Simulation summary

When the reaction HfI4* → Hf vacancy + HfI4(g) at a top Hf atom (originally bonded to 6 F) on HfF4(100) (1.52 nm² cell) is calculated with r2SCAN+rVV10 (remark: not checked against measurements), the energy to desorb the etch product is 1.84 eV. We ran RPBE//r2SCAN+rVV10 on the reaction Ga(PMe3)* + 3 F* → Ga vacancy + GaF3(PMe3)(g) at a top Ga atom (originally bonded to 5 F) on GaF3(01-12) surface at its five-coordinated site (simulation cell with a 2.01 nm² cross-section parallel to the surface) (remark: not checked against measurements) and found that its energy to desorb the etch product is 2.13 eV. When the reaction Hf(CH3)3* + F* → Hf vacancy + HfF(CH3)3(g) at a top Hf atom (originally bonded to 6 F) on amorphous-phase HfF4 (simulation cell with a 1.39 nm² cross-section parallel to the surface) is calculated with rev-vdW-DF2//r2SCAN+rVV10 (remark: not checked against measurements; one site of one small amorphous model), the energy to desorb the etch product is 1.84 eV. We ran HSE06-D3(BJ)//r2SCAN+rVV10 on the reaction Al(Me2amd)2* + F* → Al vacancy + AlF(Me2amd)2(g) (Me2amd = N,N'-dimethylacetamidinate) at a top Al atom (originally bonded to 5 F) on α-AlF3(11-20) surface (simulation cell with a 1.39 nm² cross-section parallel to the surface) (remark: not checked against measurements) and found that its energy to desorb the etch product is 5.28 eV. We ran HSE06-D3(BJ)//r2SCAN+rVV10 on the reaction Zr(CH3CN)* + 4 F* → Zr vacancy + ZrF4(CH3CN)(g) at a top Zr atom (originally bonded to 6 F) on β-ZrF4 (100) surface (simulation cell with a 1.54 nm² cross-section parallel to the surface) (remark: not checked against measurements) and found that its energy to desorb the etch product is 3.83 eV. We ran RPBE//r2SCAN+rVV10 on the reaction Al(TMEDA)* + 3 F* → Al vacancy + AlF3(TMEDA)(g) (TMEDA = tetramethylethylenediamine) at a top Al atom (originally bonded to 2 O and 2 F) on amorphous Al2O3 with 7.2 F per nm² (1.11 nm² cell) (remark: not checked against measurements; one patch of a glass that a learned potential made; the surface is metastable, as it has a lower form) and found that its energy to desorb the etch product is 0.63 eV. When the reaction Hf(OiPr)4* + 4 H* (on O) → Hf vacancy holding 4 H + Hf(OiPr)4(g) at a top Hf atom (originally bonded to 6 O) on bare m-HfO2(-111) surface (simulation cell with a 1.31 nm² cross-section parallel to the surface) is calculated with HSE06-D3(BJ)//r2SCAN+rVV10 (remark: not checked against measurements; crowded by its periodic images; the last uptake includes an O atom's return to its site), the energy to desorb the etch product is 4.73 eV. We ran RPBE//r2SCAN+rVV10 on the reaction Sn(hfac)3* + F* → Sn vacancy + SnF(hfac)3(g) at a top Sn atom (originally bonded to 6 F) on SnF4 (001) surface (simulation cell with a 1.65 nm² cross-section parallel to the surface) (remark: not checked against measurements; a state may be metastable; crowded by its periodic images) and found that its energy to desorb the etch product is -0.54 eV. We ran r2SCAN+rVV10 on the reaction ZrBr2* + 2 F* → Zr vacancy + ZrF2Br2(g) at a top Zr atom (originally bonded to already come out onto the surface, 6.4 Å from its site, and has 6 F) on ZrO2(-111) (monoclinic, fluorinated surface, 18.0 F/nm²) (reconstructed surface, 1.33 nm² cell) (remark: not checked against measurements; the surface has many rebuilt forms, and lower ones may exist; the surface is metastable, as it has a lower form) and found that its energy to desorb the etch product is 2.44 eV. We ran ωB97M-V//r2SCAN+rVV10 on the reaction Ni(SMe2)2* + 2 Cl* → Ni vacancy + NiCl2(SMe2)2(g) at a top Ni atom (originally bonded to 5 Cl) on NiCl2 (10-14) surface (simulation cell with a 1.44 nm² cross-section parallel to the surface) (remark: not checked against measurements; another spin state is close in energy) and found that its energy to desorb the etch product is 2.97 eV. When the reaction Ru(acac)* → Ru(acac)(g) at the added Ru atom (originally bonded to 3 Ru) on Ru(0001) with an adatom (1.57 nm² cell) is calculated with RPBE//r2SCAN+rVV10 (remark: not checked against measurements; another spin state is close in energy; its electronic state is in doubt), the energy to desorb the etch product is 3.62 eV. When the reaction Zn(hfac)* + F* → Zn vacancy + ZnF(hfac)(g) at a top Zn atom (originally bonded to 5 F) on ZnF2(110) (1.65 nm² cell) is calculated with HSE06-D3(BJ)//r2SCAN+rVV10 (remark: not checked against measurements), the energy to desorb the etch product is 3.45 eV. When the reaction Cd(CH3)2* → Cd vacancy + Cd(CH3)2(g) at a top Cd atom (originally bonded to 7 F) on CdF2 (111) surface (simulation cell with a 1.50 nm² cross-section parallel to the surface) is calculated with HSE06-D3(BJ)//r2SCAN+rVV10 (remark: not checked against measurements; a state may be metastable), the energy to desorb the etch product is 0.88 eV. We ran HSE06-D3(BJ)//r2SCAN+rVV10 on the reaction La(CH3)3* → La vacancy + La(CH3)3(g) at a top La atom (originally bonded to 9 F) on LaF3 (0001) surface (simulation cell with a 1.33 nm² cross-section parallel to the surface) (remark: not checked against measurements) and found that its energy to desorb the etch product is 4.98 eV. When the reaction AlI3* → Al vacancy + AlI3(g) at a top Al atom (originally bonded to 4 F and 2 O) on amorphous-phase AlOF (reconstructed surface, 1.39 nm² cell) is calculated with HSE06-D3(BJ)//r2SCAN+rVV10 (remark: not checked against measurements; a state may be metastable; one site of one small amorphous model), the energy to desorb the etch product is 4.08 eV. We ran RPBE//r2SCAN+rVV10 on the reaction Zn(C2H5)2* → Zn vacancy + Zn(C2H5)2(g) at a top Zn atom (originally bonded to 4 Cl) on ZnCl2(100) (δ polymorph) (simulation cell with a 1.82 nm² cross-section parallel to the surface) (remark: not checked against measurements; a state may be metastable) and found that its energy to desorb the etch product is -0.12 eV. We ran rev-vdW-DF2//r2SCAN+rVV10 on the reaction In(Me2amd)* + 2 F* → In vacancy + InF2(Me2amd)(g) (Me2amd = N,N'-dimethylacetamidinate) at a top In atom (originally bonded to 3 O and 3 F) on fluorinated (111)-oriented slab of bixbyite In2O3 with 3.4 × 10¹⁴ fluorine atoms per cm² (simulation cell with a 1.78 nm² cross-section parallel to the surface) (remark: not checked against measurements; a state may be metastable) and found that its energy to desorb the etch product is 4.65 eV. We ran rev-vdW-DF2//r2SCAN+rVV10 on the reaction Ag(SMe2)* + Cl* → Ag vacancy + AgCl(SMe2)(g) at a top Ag atom (originally bonded to 4 Cl) on AgCl (100) surface (simulation cell with a 1.81 nm² cross-section parallel to the surface) (remark: not checked against measurements; the whole slab distorted, so it may not be the real surface) and found that its energy to desorb the etch product is 1.78 eV. We ran ωB97M-V//r2SCAN+rVV10 on the reaction LaCl3(PEt3)* + 3 H* (on O) → La vacancy holding 3 H + LaCl3(PEt3)(g) at a top La atom (originally bonded to 6 O) on clean h-La2O3(0001) (simulation cell with a 1.20 nm² cross-section parallel to the surface) (remark: not checked against measurements; a state may be metastable) and found that its energy to desorb the etch product is 4.92 eV. We ran RPBE//r2SCAN+rVV10 on the reaction La(OiPr)2* + Cl* → La vacancy + LaCl(OiPr)2(g) at a top La atom (originally bonded to 8 Cl) on LaCl3(10-10) (1.96 nm² cell) (remark: not checked against measurements) and found that its energy to desorb the etch product is 1.15 eV. We ran RPBE//r2SCAN+rVV10 on the reaction ScCl3* → Sc vacancy + ScCl3(g) at a top Sc atom (originally bonded to 6 F) on ScF3 (100) facet at its site of sixfold coordination (simulation cell with a 1.62 nm² cross-section parallel to the surface) (remark: not checked against measurements; a state may be metastable; includes a rearrangement of the surface; the vacancy's form may be peculiar to r2SCAN+rVV10) and found that its energy to desorb the etch product is 2.91 eV. When the reaction Rh(hfac)2* → Rh(hfac)2(g) at the added Rh atom (originally bonded to 3 Rh) on Rh(111) with one atom added on the surface (simulation cell with a 1.55 nm² cross-section parallel to the surface) is calculated with r2SCAN+rVV10 (remark: not checked against measurements; crowded by its periodic images; its electronic state is in doubt; r2SCAN+rVV10's magnetism here may be an artefact), the energy to desorb the etch product is 5.20 eV. We ran ωB97M-V//r2SCAN+rVV10 on the reaction Li(acac)* → Li vacancy + Li(acac)(g) at a top Li atom (originally bonded to 5 F) on LiF (100) surface (simulation cell with a 1.18 nm² cross-section parallel to the surface) (remark: not checked against measurements) and found that its energy to desorb the etch product is 2.38 eV. We ran HSE06-D3(BJ)//r2SCAN+rVV10 on the reaction MgH* + Cl* → Mg vacancy + MgHCl(g) at a top Mg atom (originally bonded to 5 Cl) on MgCl2 (10-14) surface (simulation cell with a 1.56 nm² cross-section parallel to the surface) (remark: not checked against measurements) and found that its energy to desorb the etch product is 3.04 eV.